Simulation summary

GaAl3As3Bi (space group R3m), neutral Ga vacancy, 32-atom cell | r2SCAN+rVV10 (remark: doubtful: the moment doesn't fit the electron count, so bands are partly filled on this k-mesh) | total spin magnetic moment of the cell: 1.222 Bohr magnetons | largest atomic spin magnetic moment: 0.182 Bohr magnetons
Au2Cu (0001) (space group P-3m1, no. 164), film thickness 19.8 Å | GGA-PBEsol (remark: doubtful: the k-mesh, or the interpolation on it, may be too coarse) | electronic DOS in a window of about ±0.2 eV centered on the Fermi energy: 0.292 states/eV per atom
GeSiSn (space group P3m1, no. 156) | GGA-PBE (remark: doubtful: it includes the strain energy of another functional's geometry) | E_form: 0.13 eV per atom
elemental gallium-I (010), film thickness 7.7 Å | LDA | calculated bandgap: 0.00 eV [expt.: bulk Ga (Cmce): band gap = 0 eV (a metal, no gap)]
InN3ScY (11-20) (space group P3m1, no. 156), film thickness 10.1 Å | GGA-PBE | mean nearest-neighbour (NN) spacing: 2.180 Å | vertical distance between the film's topmost and bottommost nuclei: 8.596 Å | shortest interatomic distance d_min: 2.046 Å
TiMoCoAl5 (space group P4/mmm), neutral Ti vacancy, 32-atom cell, from the pure elements | r2SCAN+rVV10 (remark: doubtful: it includes the strain energy of another functional's geometry) | defect formation energy: 2.64 eV
B4TaZr (space group P6/mmm, no. 191), substitutional Mo on the Zr site (Mo_Zr), on 1 of 4 sublattice sites | GGA-PBE | electronic DOS in a window of about ±0.4 eV centered on the Fermi energy: 0.280 states/eV per atom
AlGa2P3 (space group Imm2, no. 44) | PET-OMAD-S (machine-learned potential) | atomic volume: 20.2 Å³ per atom